First-principles data

With r²SCAN+rVV10, we obtain for C12H8MnN2O4 (C2/c) a Mn NQCC (absolute value) of 10.8 MHz and a highest ν$_{NQR}$(Mn) of 3.11 MHz.

With r2SCAN, we obtain for potassium lanthanum hexacyanoferrate(II) (KLaFe(CN)$_{6}$) (P$\bar{3}$1c, #163) a La NQCC (absolute value) of 43.9 MHz, a highest ν$_{NQR}$(La) of 9.40 MHz, a main component V$_{zz}$ of the EFG tensor at Fe of -0.32 ×10²¹ V/m², an electric field gradient asymmetry η at the iron nucleus of 0.00, a main component V$_{zz}$ of the EFG tensor at C of -6.68 ×10²¹ V/m² and an electric field gradient asymmetry η at the carbon nucleus of 0.07.

Calculations on Sr$_{2}$MnNbO$_{6}$ (I4/m, #87) with r²SCAN+U yield a Mn NQCC (absolute value) of 27.2 MHz, a highest ν$_{NQR}$(Mn) of 8.16 MHz, a main component V$_{zz}$ of the EFG tensor at Nb of -5.82 ×10²¹ V/m², an electric field gradient asymmetry η at the niobium nucleus of 0.01, a Nb NQCC (absolute value) of 45.0 MHz and a highest ν$_{NQR}$(Nb) of 7.50 MHz.

With r2SCAN, we obtain for PuRuAsH$_{2}$ (Cmcm, #63) an As NQCC (absolute value) of 65.9 MHz, a highest ν$_{NQR}$(As) of 36.9 MHz, a main component V$_{zz}$ of the EFG tensor at H of 0.65 ×10²¹ V/m², an electric field gradient asymmetry η at the hydrogen nucleus of 0.13, a H NQCC (absolute value) of 0.045 MHz and a highest ν$_{NQR}$(H) of 0.035 MHz.